Calculated properties

tetragonal WO3 (space group P4/ncc), (100) surface, 13.2 Å film; DFT-PBEsol; mean NN distance 1.806 Å; geometric slab thickness excluding atomic radii 13.27 Å; minimum distance between any two atoms 1.714 Å
trigonal MnPdTe₂ (space group P3̄m1), (112̄0) surface plane, 6.2 Å slab; DFT-PBEsol; mean NN distance 2.642 Å; geometric slab thickness excluding atomic radii 4.213 Å; minimum distance between any two atoms 2.627 Å
alpha-SnS (space group Pnma), (010) surface, 4.0 Å film; DFT-PBE; mean NN distance 2.557 Å; geometric slab thickness excluding atomic radii 1.792 Å; minimum distance between any two atoms 2.557 Å
tetragonal Ta₂Si (space group I4/mcm), (101) surface plane, 5.9 Å slab; DFT-PBE; mean NN distance 2.575 Å; geometric slab thickness excluding atomic radii 4.230 Å; minimum distance between any two atoms 2.514 Å
hexagonal Ti₃Se₄ (space group P6₃/m), (0001) surface plane, 3.6 Å slab; DFT-PBE; mean NN distance 2.465 Å; geometric slab thickness excluding atomic radii 4.494 Å; minimum distance between any two atoms 2.457 Å
hexagonal AgAuIn₂O₄ (space group P6̄m2), (112̄0) surface plane, 6.6 Å slab; DFT-PBEsol; mean NN distance 2.050 Å; geometric slab thickness excluding atomic radii 5.064 Å; minimum distance between any two atoms 2.015 Å
SC16 GaAs, (110) surface plane, 12.2 Å slab; DFT (LDA); mean NN distance 2.417 Å; geometric slab thickness excluding atomic radii 12.11 Å; minimum distance between any two atoms 2.369 Å
monoclinic Al₃GaP₄ (space group Cm), (010) surface plane, 5.8 Å slab; DFT-PBEsol; mean NN distance 2.330 Å; geometric slab thickness excluding atomic radii 4.224 Å; minimum distance between any two atoms 2.298 Å
trigonal SnPb₂Si₃Ge₆ (space group P31m), (101̄0) surface plane, 18.7 Å slab; DFT-r2SCAN; mean NN distance 2.500 Å; geometric slab thickness excluding atomic radii 18.19 Å; minimum distance between any two atoms 2.362 Å
orthorhombic PdNiSi₂ (space group Pmn2₁), (010) surface plane, 10.7 Å slab; DFT-PBEsol; mean NN distance 2.329 Å; geometric slab thickness excluding atomic radii 9.517 Å; minimum distance between any two atoms 2.248 Å
rhombohedral Bi₃Se₄ (space group R3̄m), 2D sheet, 2-layer slab; PBE+D3(BJ); mean NN distance 2.906 Å; height difference Δz between the highest and lowest atoms 22.48 Å; mean layer spacing 12.47 Å
monoclinic In₂GaAlSb₄ (space group Cm), (010) surface plane, 6.8 Å slab; DFT-PBE; mean NN distance 2.740 Å; geometric slab thickness excluding atomic radii 5.205 Å; minimum distance between any two atoms 2.673 Å